DFT results

formula; case; method; mean lateral stress (at the highest normal stress, tension positive) [GPa]; shear stress on the boundary plane (at the highest normal stress) [GPa]
(112)[1-10] symmetric tilt grain boundary in C11b WSi2; elongated perpendicular to the interface at 0 K, in-plane lattice constrained, 42-site bicrystal, least width 4.5 Å, interfaces separated by 14 Å, 450 eV cutoff; DFT (r2SCAN); 8.6; 0.0